[DFT (r2SCAN)] 3C-gallium(III) phosphide, magnesium-for-gallium substitution, net charge -1 e: Mg displacement from the ideal lattice site = 0.00 Å
[DFT (r2SCAN)] β-Ga2O3 [C2/m], Mg on Ga's site, octahedral Ga site, charge -1: Mg displacement from the ideal lattice site = 0.01 Å
[DFT (r2SCAN)] w-aluminium nitride, magnesium-for-aluminum substitution, net charge -1 e: Mg displacement from the ideal lattice site = 0.01 Å
[DFT (r2SCAN)] 4H-SiC [P63mc], Mg on Si's site, 4H polytype, quasi-cubic (k) Si site, charge -2: Mg displacement from the ideal lattice site = 0.02 Å